RPBE//r2SCAN+rVV10 predicts that the reaction SiH3(g) + H* → SiH4(g) (abstraction by a radical) at a surface Si atom at a step's edge on stepped H-covered Si(001)-(2×1) with SB steps of the nonrebonded type (A = 4.73 nm² per surface cell) (remark: not checked against measurements; the surface has already gained unpaired spins) has a ΔE_ads before reaction (negative if bound) of 0.01 eV.
r2SCAN+rVV10 predicts that the etch step (*Ge)2(*SiH)GeH + CH3(g) → (*Ge)2(*SiH)Ge• + CH4(g) (CH3• taking H) on 2×1-reconstructed Si₀.₅Ge₀.₅(100) surface, one H per dimer atom (surface area of 1.22 nm² per cell) (remark: not checked against measurements; one random arrangement of the alloy) has an adsorption energy of the reactant in the initial state, negative when bound of -0.08 eV, an energy of the separated products relative to the separated reactants of -1.49 eV, a ΔE_rxn (separated reactants → adsorbed products, before desorption) of -1.62 eV and a desorption energy of the product molecule of 0.14 eV.
ωB97M-V//r2SCAN+rVV10 gives the reaction O-AlMe2* + H2O → O-AlMe(OH)* + CH4 (co-reactant's ligand exchange; following O-H* + AlMe3 → O-AlMe2* + CH4; the grafted Al is bonded to one O and one OH of the surface) on α-cristobalite SiO₂(101) terminated by 4.9 non-geminal single silanol groups per nm² (A = 1.63 nm² per surface cell) (remark: not checked against measurements) a ΔE_ads before reaction (negative if bound) of -0.89 eV, a reaction energy with both reactants and products at infinite separation of -1.48 eV, an energy change from the separated reactants to the separated products, at the energetically preferred site found of -1.82 eV and a ΔE_rxn from the separated reactants to the adsorbed products, prior to desorption of -1.13 eV.
r2SCAN+rVV10 gives the etch step *Al + *OH + HBr(g) → *Al-Br + H2O(g) (HBr turning OH into H2O; once the site has reacted with 1 HBr) on adsorbate-free (0001) surface of alpha-phase Al₂O₃ (simulation cell of 1.37 nm²) (remark: not checked against measurements) an energy of adsorption before reaction (negative = favourable) of -0.99 eV, an E_rxn (non-interacting products minus non-interacting reactants) of 0.68 eV, a ΔE (separated reactants → adsorbed products) of -0.95 eV and a desorption energy E_des of the volatile product of 1.62 eV.